DFT results

Calculations on HfNb2Cu (space group P4/mmm) with PBEsol yield a computed band gap of 0.00 eV.
With SG4, we obtain for the titanium tantalum carbide TiTa2C (space group Cmmm, orthorhombic) a formation energy of -0.36 eV/atom.
With r2SCAN, we obtain for PdK2F3Cl (space group Amm2, orthorhombic) a bulk modulus of 24 GPa.
With r2SCAN, we obtain for MgTaPt6 intermetallic (space group P4/mmm, tetragonal) (remark: without LO-TO splitting) a highest Γ-point phonon frequency of 276 cm^-1.
Calculations on Ba4Si2N4Br2ICl (space group P1, triclinic) (with the lattice vectors of Ba4C2N4Br2ICl) with PBEsol yield a CBM effective mass of 0.44 m_0.
Calculations on GaAl2S3 (space group C2/m) with rev-vdW-DF2 yield a CBM effective mass of 0.64 m_0.
Calculations on Co4Al3Ge (space group P4/mmm) (at 10 GPa) with HSEsol yield a magnetic moment per atom of 0.19 μB/atom.
Calculations on the nickel copper antimonide Ni2CuSb (space group P4/mmm, tetragonal) with PBEsol yield a C13 of 143.4 GPa, a C33 of 226.2 GPa, a C44 of 74.50 GPa, a VRH Poisson's ratio of 0.346, a longitudinal acoustic velocity (polycrystalline average) of 5.033 km/s and a transverse wave speed cT in a polycrystalline solid of 2.442 km/s.
Calculations on CaScMg4Cu4 intermetallic (space group P-1, triclinic) with PBEsol yield a formation energy of -0.05 eV/atom.
With r2SCAN+D3(BJ), we obtain for SnH2F2 (space group C2/c, monoclinic) a formation energy of -1.27 eV/atom.
With PET-OMat-S (machine-learned potential), we obtain for Ni3Sn2Bi intermetallic (space group Cmcm, orthorhombic) a cell volume per atom of 18.1 Å^3/atom.
With LDA, we obtain for SiTe (space group Cm) a cell volume per atom of 29.2 Å^3/atom.
Calculations on POF (space group P2_1, monoclinic) ([001] axis strained by +3.6%, remaining dimensions unchanged) with HSE06+D3 yield a computed band gap of 5.44 eV.
With HSE06, we obtain for TiFe2In (space group P4/mmm) (remark: doubtful) a largest on-site spin moment of 2.492 Bohr magnetons.
Calculations on Ga2In2P3As (space group Pm, monoclinic) (biaxial ε∥ = -0.75%, (001) plane) with r2SCAN yield a CBM effective mass of 0.09 m_0.
With PBEsol, we obtain for Ba2IrPdIn4 intermetallic (space group Amm2, orthorhombic) a cell volume per atom of 25.6 Å^3/atom.
Calculations on MoIr3Ni2 intermetallic (space group C2/m, monoclinic) with PBEsol (remark: without LO-TO splitting) yield a highest Γ-point phonon frequency of 264 cm^-1.
Calculations on Rb2CuAgHfTe4 (space group C222) with SCAN0 yield a computed smallest direct gap of 3.273 eV.
With B1WC, we obtain for the cadmium mercury selenide CdHgSe2 (space group I-42d, tetragonal) a cell volume per atom of 28.3 Å^3/atom.
With PBEsol, we obtain for ScGa2AlN4 (space group Pm) a CBM effective mass of 0.28 m_0.
Calculations on the cadmium iodide CdI3 (space group C2, monoclinic) (biaxial ε∥ = +2.4%, (100) plane) with r2SCAN+rVV10 yield a strong-absorption edge at α = 10 × 10⁴ cm⁻¹ of 2.530 eV, a spectral reflectance at 589 nm of 19.80 %, a refractive index at 589 nm of 2.603, a k at 589 nm of 0.002, a refractive index at 193 nm of 2.045 and a k at 193 nm of 0.872.
With PET-OMat-S (machine-learned potential), we obtain for RuNi4 intermetallic (space group Immm, orthorhombic) a lowest optical phonon frequency at Γ (imaginary shown as negative) of 111.7 cm^-1.
With LDA, we obtain for C8H4Cl2N2 (space group C2/c, monoclinic) (P = 2 GPa) a CBM effective mass of 2.96 m_0.
With PET-OMAD-S (machine-learned potential), we obtain for the hafnium oxide Hf2O (space group P-3m1, trigonal) a cell volume per atom of 15.0 Å^3/atom.